Computed values

compound; space group; system; theory; EA [eV]
GeSi5; Imm2; (100) surface, 7.7 Å film, hydrogen-capped; DFT-PBE; 3.53